DFT results

Benzenethiol adsorbed on bare Cu(111) (0.88 nm² cell) was studied in rev-vdW-DF2//r2SCAN+rVV10 (remark: this method missed its lab check on desorption), where its ΔE_ads for the molecularly adsorbed state (negative = stable) equals -0.87 eV.
Within r2SCAN on r2SCAN+rVV10 geometries, a Cl atom (in Cl3Hf; bonded to Hf; one of 3 alike) of the adsorbed product of the step O-H* + HfCl4 → O-HfCl3* + HCl on amorphous SiO2 with a surface OH density of 4.1 nm⁻² (θ = 0.69 nm⁻²) (remark: one small patch, and a learned potential made the glass; the surface is metastable, as it has a lower form; the product may have lower forms) is found to have a net Bader charge of the chlorine atom in the ground state of -0.58 e, a Cl Bader charge (core-hole state, incl. hole charge) of 0.13 e, a number of electrons gained by the adsorbate on core-hole formation from Bader analysis, which overestimates the charge transfer of 0.15 and a spread of initial-state Cl 2p3/2 binding-energy shifts over like sites (maximum minus minimum) of 0.51 eV.
Within transition-state theory on HSE06-D3(BJ)//r2SCAN+rVV10, the reaction SiH2Cl* → SiHCl* + H* (decomposition of an adsorbed fragment; the group's H moves to a surface Si atom that is three or more bonds from its site, and its Si atom bonds to a surface Si atom that is two bonds from its site) at the two atoms of one dimer (Si-SiH2Cl and Si-Cl) on otherwise clean Si(001)-2×1 with one P atom at the nearest like top-layer site not bonded to the site (lateral cell area of 2.36 nm²) (remark: r2SCAN+rVV10 missed its lab check on barriers; a bare dimer is flat rather than buckled in some state; a lower path may exist; its electronic state is in doubt) is found to have a log₁₀ of the first-order rate constant for barrier crossing at 400 °C, in s⁻¹ of 5.5, a log₁₀ of the first-order rate constant for barrier crossing at 600 °C, in s⁻¹ of 7.2, a log₁₀ of the first-order rate constant for barrier crossing at 800 °C, in s⁻¹ of 8.2 and a log₁₀ of the first-order rate constant for barrier crossing at 1000 °C, in s⁻¹ of 9.0.
Within r2SCAN-D4//ωB97X-D3(BJ), the gas-phase dissociation ReO2F → ReO2 + F (remark: not checked against measurements) is found to have a D_0 of 6.07 eV.
Within r2SCAN on r2SCAN+rVV10 geometries, a surface Al atom (bonded to 5 O, and to N of the adsorbate; 1.9 Å below the adsorbate-free surface's top heavy atom) beside intact adsorbed imidazole on amorphous Al2O3 with a surface OH density of 7.2 nm⁻² (θ = 0.90 nm⁻²) (remark: one small patch, and a learned potential made the glass; the surface is metastable, as it has a lower form) is found to have a net Bader charge of the aluminum atom in the ground state of 2.52 e and an Al Bader charge (core-hole state, incl. hole charge) of 2.95 e.
Within LAK on r2SCAN geometries, an O atom (bonded to 1 In and 2 Zn; 2.87 Å from the defect) at an O vacancy (charge +2; the missing O was bonded to 1 In, 1 Ga and 1 Zn; nearest metals Zn at 2.1 Å, In at 2.5 Å, Ga at 3.0 Å, Ga at 3.1 Å and Ga at 3.5 Å) in amorphous InGaZnO4 (cooled at 270 K/ps) (remark: such values missed their lab check; a learned potential made the glass) is found to have a ¹⁷O NMR quadrupolar coupling parameter C_Q of -2.56 MHz.
a pair of neutral Ni and Re atoms in vacuum (collision: head-on, energy: CM frame, electronic state: lowest found) was studied in scalar-relativistic MP2 (remark: not checked against measurements; lacks spin-orbit coupling, which matters here), where its classical turning point at 30 eV equals 1.291 Å.
Within B2GP-PLYP-D3(BJ)//ωB97X-D3(BJ), dissociative electron attachment to gas-phase GaCl2(NSi2H6) yielding Cl⁻ and GaCl(NSi2H6) (remark: not checked against measurements) is found to have a reaction threshold energy from thermochemistry at 0 K of 0.74 eV.